Crystal  Space group  System  Functional  Remark  Result
MnRhPtSn  F-43m  -  AM05  -  N(E) within ~0.2 eV of E_F 0.743 states/eV per atom; Fermi velocity averaged over the Fermi surface 4.373 10⁵ m/s; electron spin polarization in an energy window around E_F -28.09 %; max. atomic spin moment m_s 3.814 μ_B
ordered V₃Al₀.₅Ga₀.₅  Pm3̄  fixed V₆AlSn cell  GGA-PBEsol  -  N(E) within ~0.2 eV of E_F 1.846 states/eV per atom; electron spin polarization in an energy window around E_F -2.77 %; max. atomic spin moment m_s 0.188 μ_B
cobalt hafnium silicide (Co₂HfSi₂)  I4/mmm  -  HSE  -  N(E) within ~0.2 eV of E_F 0.284 states/eV per atom
TaMnRu₂ intermetallic  P4/mmm  -  HSE  -  N(E) within ~0.2 eV of E_F 0.330 states/eV per atom; electron spin polarization in an energy window around E_F 63.78 %; max. atomic spin moment m_s 4.132 μ_B
ordered TiIn₀.₅Ga₀.₅  P4/mmm  -  DFT-LDA  -  N(E) within ~0.2 eV of E_F 0.792 states/eV per atom; Fermi velocity averaged over the Fermi surface 3.145 10⁵ m/s
Ir₃Zn intermetallic  P6̄m2  -  HSE12  -  N(E) within ~0.2 eV of E_F 0.610 states/eV per atom; Fermi velocity averaged over the Fermi surface 5.175 10⁵ m/s
CdZn₂STe₂  C222  -  GGA-PBEsol  -  N(E) within ~0.2 eV of E_F 0.018 states/eV per atom; shear modulus (VRH average) 24.37 GPa; E_VRH 64.31 GPa; VRH Poisson's ratio 0.320; longitudinal sound velocity v_l (polycrystalline) 3.871 km/s; transverse sound velocity v_t of the polycrystalline aggregate 1.994 km/s
titanium arsenide (TiAs)  P6̄m2  ε_biax = -2% in the (0001) plane  GGA-PBEsol  -  N(E) within ~0.2 eV of E_F 0.809 states/eV per atom; Fermi velocity averaged over the Fermi surface 2.593 10⁵ m/s; electron spin polarization in an energy window around E_F -23.95 %; max. atomic spin moment m_s 0.488 μ_B; strain energy E_s 7.142 meV/atom; mean in-plane stress (negative in compression) -3.296 GPa
NbW3  Immm  -  r²SCAN  -  N(E) within ~0.2 eV of E_F 0.353 states/eV per atom; Fermi velocity averaged over the Fermi surface 8.249 10⁵ m/s; Drude plasma energy ħω_p averaged over directions 6.886 eV; direction-averaged ρλ 10.05 10⁻¹⁶ Ω m²
TaRu₂Ag intermetallic  I4̄m2  -  DFT-LDA  -  N(E) within ~0.2 eV of E_F 1.218 states/eV per atom; Fermi velocity averaged over the Fermi surface 2.296 10⁵ m/s
ordered Ta₀.₂₅Nb₀.₇₅  Cmcm  -  vdW-DF-cx  -  N(E) within ~0.2 eV of E_F 1.437 states/eV per atom
LaYCo intermetallic  Immm  at a pressure of 4 GPa  r²SCAN  doubtful: the average over energy may be far from the value at the Fermi level itself, and can even change the other way  N(E) within ~0.2 eV of E_F 0.805 states/eV per atom
Cu₃Ga₂Al intermetallic  P4/mmm  fixed Ni₃Ga₂Al cell  r²SCAN  -  N(E) within ~0.2 eV of E_F 0.307 states/eV per atom; Drude plasma energy ħω_p averaged over directions 7.431 eV; ab-plane unscreened plasma frequency 7.594 eV; Drude ħω_p (c-axis component) 7.094 eV; direction-averaged ρλ 8.567 10⁻¹⁶ Ω m²; product of resistivity and electron mean free path in the ab plane 8.386 10⁻¹⁶ Ω m²
scandium nitride (Sc₃N₂)  P3̄m1  ε_biax = +1.5% in the (0001) plane  GGA-PBEsol  -  N(E) within ~0.2 eV of E_F 0.312 states/eV per atom; strain energy E_s 6.837 meV/atom; mean in-plane stress (negative in compression) 5.144 GPa
cobalt boride (CoB)  Cmcm  -  HISS  -  N(E) within ~0.2 eV of E_F 0.158 states/eV per atom; Fermi velocity averaged over the Fermi surface 4.773 10⁵ m/s
AgZrTa  Cmme  -  HSE12  -  N(E) within ~0.2 eV of E_F 0.758 states/eV per atom